{"formula": "HfSn2S3Se3", "case": "neutral tin antisite on the selenium site (Sn_Se) (next to 2 Hf and 1 Sn) in a sheet, 27-atom simulation cell", "xc": "HSE", "remark": "doubtful", "ionization energy [eV]": 5.48}